DFT results

Pb$_{3}$Ac (R-3m, #166)
functional: r2SCAN meta-GGA
G-modulus: 16 GPa
E-modulus: 42 GPa

Ti$_{2}$Cu$_{3}$LiO$_{6}$ (C2/m, #12)
functional: r2SCAN+U
G-modulus: 47 GPa
E-modulus: 126 GPa

Ru$_{2}$NbTi (Cmmm, #65)
functional: r2SCAN meta-GGA
G-modulus: 84 GPa
E-modulus: 225 GPa

KTlRe2O8 (P-1)
functional: r2SCAN meta-GGA
G-modulus: 10 GPa
E-modulus: 28 GPa

Ca$_{2}$O$_{2}$F$_{2}$ (P-1, #2)
functional: r2SCAN+rVV10
G-modulus: 44 GPa
E-modulus: 116 GPa

W$_{2}$Ga$_{3}$Ag$_{3}$O$_{12}$ (Ia-3d, #230)
functional: r2SCAN+U
G-modulus: 46 GPa
E-modulus: 122 GPa

Tl$_{6}$MgCs$_{6}$Ge$_{6}$ (R-3, #148)
functional: r2SCAN meta-GGA
G-modulus: 4 GPa
E-modulus: 10 GPa

Al$_{3}$Co$_{4}$Fe (P4/mmm, #123)
functional: r2SCAN meta-GGA
G-modulus: 127 GPa
E-modulus: 313 GPa